Simulation summary

formula & space group & functional & result \\
\hline
Zn$_{4}$PdMg & F$\bar{4}$3m & r2SCAN & interband contribution to ε$_{2}$ at 0.5 eV 1.2; interband contribution to ε$_{2}$ at 0.75 eV 13; interband contribution to ε$_{2}$ at 1 eV 38; interband contribution to ε$_{2}$ at 1.25 eV 51; interband contribution to ε$_{2}$ at 1.5 eV 35; interband contribution to ε$_{2}$ at 2 eV 33 \\
Au$_{3}$NbZr$_{4}$ & P4/mmm & r2SCAN & interband contribution to ε$_{2}$ at 0.5 eV 121; interband contribution to ε$_{2}$ at 0.75 eV 74; interband contribution to ε$_{2}$ at 1 eV 42; interband contribution to ε$_{2}$ at 1.25 eV 28; interband contribution to ε$_{2}$ at 1.5 eV 22; interband contribution to ε$_{2}$ at 2 eV 15 \\
Ag3Au8In2 & Cmmm & r2SCAN & interband contribution to ε$_{2}$ at 0.5 eV 100; interband contribution to ε$_{2}$ at 0.75 eV 51; interband contribution to ε$_{2}$ at 1 eV 44; interband contribution to ε$_{2}$ at 1.25 eV 29; interband contribution to ε$_{2}$ at 1.5 eV 17; interband contribution to ε$_{2}$ at 2 eV 10 \\
GaCuAg$_{2}$Se$_{4}$ & I$\bar{4}$ & r2SCAN & interband contribution to ε$_{2}$ at 3 eV 1.6; interband contribution to ε$_{2}$ at 5 eV 5.6 \\
ordered AgTe$_{0.5}$Se$_{0.25}$S$_{1.25}$ & Amm2 & r2SCAN+rVV10 & interband contribution to ε$_{2}$ at 3 eV 6.0; interband contribution to ε$_{2}$ at 5 eV 5.1 \\
RhPd2Ga8 & C2/m & r2SCAN & interband contribution to ε$_{2}$ at 3 eV 16; interband contribution to ε$_{2}$ at 5 eV 8.5 \\
FePtO4 & I41md & r2SCAN+U & interband contribution to ε$_{2}$ at 0.5 eV 20; interband contribution to ε$_{2}$ at 0.75 eV 16; interband contribution to ε$_{2}$ at 1 eV 8.1; interband contribution to ε$_{2}$ at 1.25 eV 6.0; interband contribution to ε$_{2}$ at 1.5 eV 5.1; interband contribution to ε$_{2}$ at 2 eV 2.6 \\
NbTaC & Pnma & r2SCAN & interband contribution to ε$_{2}$ at 3 eV 16; interband contribution to ε$_{2}$ at 5 eV 12 \\
Au$_{4}$CuTa & P4/mmm & r2SCAN & interband contribution to ε$_{2}$ at 3 eV 11; interband contribution to ε$_{2}$ at 5 eV 6.2 \\
Cu$_{6}$TlO$_{8}$Br & Fm$\bar{3}$m & r2SCAN & interband contribution to ε$_{2}$ at 0.5 eV 17; interband contribution to ε$_{2}$ at 0.75 eV 7.9; interband contribution to ε$_{2}$ at 1 eV 5.2; interband contribution to ε$_{2}$ at 1.25 eV 4.0; interband contribution to ε$_{2}$ at 1.5 eV 7.5; interband contribution to ε$_{2}$ at 2 eV 6.3 \\
Al$_{2}$Ca$_{3}$Ge$_{4}$ & C2/m & r2SCAN & interband contribution to ε$_{2}$ at 3 eV 15; interband contribution to ε$_{2}$ at 5 eV 8.0 \\
WTiB & Cmcm & r2SCAN & interband contribution to ε$_{2}$ at 3 eV 17; interband contribution to ε$_{2}$ at 5 eV 16 \\
Au$_{7}$PtPd$_{4}$ & P$\bar{3}$m1 & r2SCAN & interband contribution to ε$_{2}$ at 3 eV 9.7; interband contribution to ε$_{2}$ at 5 eV 4.9 \\
Al$_{3}$La$_{3}$Ge$_{2}$ & Cmcm & r2SCAN & interband contribution to ε$_{2}$ at 0.5 eV 40; interband contribution to ε$_{2}$ at 0.75 eV 33; interband contribution to ε$_{2}$ at 1 eV 26; interband contribution to ε$_{2}$ at 1.25 eV 22; interband contribution to ε$_{2}$ at 1.5 eV 19; interband contribution to ε$_{2}$ at 2 eV 17 \\
Al$_{6}$Cu$_{6}$Hf & Immm & r2SCAN & interband contribution to ε$_{2}$ at 3 eV 17; interband contribution to ε$_{2}$ at 5 eV 8.0 \\
Sn$_{2}$Pd$_{3}$Ni & Ibam & r2SCAN & interband contribution to ε$_{2}$ at 0.5 eV 60; interband contribution to ε$_{2}$ at 0.75 eV 55; interband contribution to ε$_{2}$ at 1 eV 54; interband contribution to ε$_{2}$ at 1.25 eV 56; interband contribution to ε$_{2}$ at 1.5 eV 29; interband contribution to ε$_{2}$ at 2 eV 19 \\
NbAgIn2 & P4/mmm & r2SCAN & interband contribution to ε$_{2}$ at 3 eV 15; interband contribution to ε$_{2}$ at 5 eV 14 \\
Ba2Pd2Ge & Fdd2 & r2SCAN & interband contribution to ε$_{2}$ at 3 eV 9.0; interband contribution to ε$_{2}$ at 5 eV 6.1 \\
Bi$_{4}$Ag$_{3}$S$_{8}$ & C2/m & r2SCAN & interband contribution to ε$_{2}$ at 0.5 eV 12; interband contribution to ε$_{2}$ at 0.75 eV 8.3; interband contribution to ε$_{2}$ at 1 eV 8.9; interband contribution to ε$_{2}$ at 1.25 eV 8.8; interband contribution to ε$_{2}$ at 1.5 eV 10; interband contribution to ε$_{2}$ at 2 eV 13 \\
Cu$_{3}$AsS & P2$_{1}$/m & r2SCAN & interband contribution to ε$_{2}$ at 0.5 eV 57; interband contribution to ε$_{2}$ at 0.75 eV 41; interband contribution to ε$_{2}$ at 1 eV 24; interband contribution to ε$_{2}$ at 1.25 eV 13; interband contribution to ε$_{2}$ at 1.5 eV 9.0; interband contribution to ε$_{2}$ at 2 eV 4.0 \\
AgCu$_{2}$Y$_{3}$ & P4/mmm & r2SCAN & interband contribution to ε$_{2}$ at 3 eV 5.9; interband contribution to ε$_{2}$ at 5 eV 7.3 \\
SnAgYSr & F$\bar{4}$3m & r2SCAN & interband contribution to ε$_{2}$ at 3 eV 12; interband contribution to ε$_{2}$ at 5 eV 6.2 \\
Al$_{2}$V$_{3}$N & P4$_{1}$32 & r2SCAN & interband contribution to ε$_{2}$ at 0.5 eV 75; interband contribution to ε$_{2}$ at 0.75 eV 61; interband contribution to ε$_{2}$ at 1 eV 43; interband contribution to ε$_{2}$ at 1.25 eV 36; interband contribution to ε$_{2}$ at 1.5 eV 24; interband contribution to ε$_{2}$ at 2 eV 17 \\
Zn$_{3}$PtLa & Cmcm & r2SCAN & interband contribution to ε$_{2}$ at 0.5 eV 80; interband contribution to ε$_{2}$ at 0.75 eV 83; interband contribution to ε$_{2}$ at 1 eV 55; interband contribution to ε$_{2}$ at 1.25 eV 33; interband contribution to ε$_{2}$ at 1.5 eV 22; interband contribution to ε$_{2}$ at 2 eV 18 \\